First-principles data

- strontium gallium tantalum oxide (Sr2GaTaO6) (space group I4/m, No. 87), Cl(O) (6-fold site), 1 of 24 replaced: PBE substitution energy E_sub 5.32 eV
- CoCuSi4 (space group R-3m), As substituting for Si (10-fold site), under +4.5% of biaxial strain in the (0001) plane ({111} on the underlying cubic axes), 1 in 16: PBEsol substitution energy E_sub 0.46 eV
- niobium tungsten sulfide (NbWS4) (space group P-6m2, No. 187), Se(S) (next to 3 Nb), 1 of 16 replaced: MACE-MPA-0 (machine-learned potential) (remark: doubtful: it includes the strain energy of another functional's geometry) substitution energy E_sub 0.22 eV
- 4H-SiC, Sb(Si) (site 2 of 2), 1 of 16 replaced: PET-MAD-S 1.6 (machine-learned potential) substitution energy E_sub 3.84 eV
- ordered Ta0.5Nb0.5N (space group Cmc21, No. 36), Ti(Ta), 1 of 8 replaced: MACE-MPA-0 (machine-learned potential) substitution energy E_sub -0.68 eV
- strontium palladium germanide (SrPd2Ge2) (space group I4/mmm, No. 139), Pt(Pd), 1 of 10 replaced: PBEsol substitution energy E_sub -0.14 eV
- CdZnSSe (space group P3m1), Cl substituting for Se, 1 in 9: PBE (remark: doubtful: it includes the strain energy of another functional's geometry) substitution energy E_sub 0.25 eV
- copper indium sulfide (CuInS2) (space group P63/mmc, No. 194), Cd(Cu), 1 of 8 replaced: MACE-MPA-0+D3(BJ) (machine-learned potential) substitution energy E_sub 0.14 eV
- TiO2 (space group P3121), P substituting for O, 1 in 18: r2SCAN (remark: doubtful: it includes the strain energy of another functional's geometry) substitution energy E_sub 5.74 eV
- Ti8Si7Ge (space group C2/m), Ga substituting for Si (site 2 of 5), 1 in 14: r2SCAN (remark: doubtful: it includes the strain energy of another functional's geometry) substitution energy E_sub 0.05 eV
- Sc2Ge2Te5 (space group P-3m1, No. 164), As(Te) (next to 6 Ge), 1 of 20 replaced: MACE-MPA-0 (machine-learned potential) (remark: doubtful: it includes the strain energy of another functional's geometry) substitution energy E_sub 0.37 eV
- yttrium niobium oxide (YNbO4) (space group P2/c, No. 13), Lu(Y), 1 of 4 replaced: PBEsol (remark: doubtful) substitution energy E_sub -0.13 eV
- gallium scandium aluminum nitride (Ga4ScAlN6) (space group Cm, No. 8), C(N) (site 2 of 6), 1 of 18 replaced: MACE-MPA-0 (machine-learned potential) substitution energy E_sub 3.43 eV
- silver indium gallium telluride (Ag2InGaTe4) (space group I-4, No. 82), Sn(Ga), 1 of 5 replaced: PET-OMat-S (machine-learned potential) substitution energy E_sub 0.73 eV
- tin platinum sulfide (SnPtS4) (space group P-3m1, No. 164), Bi(Sn), +2% (0001) epitaxial strain, dopant fraction 1/4: PBE+D3(BJ) substitution energy E_sub 1.21 eV
- tetragonal perovskite SrHfO3, Bi(Sr), 1 of 8 replaced: PBE substitution energy E_sub 6.26 eV
- Li2Pd4ZnSn (space group R-3m), In substituting for Zn, 1 in 4: LDA (remark: doubtful: it includes the strain energy of another functional's geometry) substitution energy E_sub -0.18 eV
- Ca4P2O (space group I4/mmm, No. 139), Cl(O), 1 of 5 replaced: r2SCAN (remark: doubtful) substitution energy E_sub 5.35 eV
- tantalum tungsten selenide (TaWSe4) (space group P-6m2, No. 187), Sb(Se) (next to 3 W), 1 of 16 replaced: PBE+D3(BJ) substitution energy E_sub 1.97 eV
- cubic antiperovskite Ca3PbO, Mn(Pb), 1 of 8 replaced: r2SCAN (remark: doubtful) substitution energy E_sub 3.55 eV
- titanium niobium nitride (Ti2NbN3) (space group I4/mmm, No. 139), W(Nb), 1 of 5 replaced: r2SCAN substitution energy E_sub 2.42 eV
- WMo3S6Se2 (space group Pmm2, No. 25), Br(Se), 1 of 4 replaced: MACE-MPA-0+D3(BJ) (machine-learned potential) substitution energy E_sub 0.46 eV
- HgZn2SeTe2 (space group Cm, No. 8), Ag(Hg), 1 in every 4, with +4.5% equibiaxial strain parallel to (10-10) in the ordered crystal's frame: r2SCAN substitution energy E_sub 0.67 eV
- tungsten molybdenum rhenium selenide (W2MoReSe8) (space group Pmm2, No. 25), P(Se) (site 1 of 4), 1 of 16 replaced: r²SCAN+D3(BJ) (remark: doubtful: the cells may differ in a second way, such as a distortion that only some of them made, so their differences needn't come from the stated change) substitution energy E_sub 0.78 eV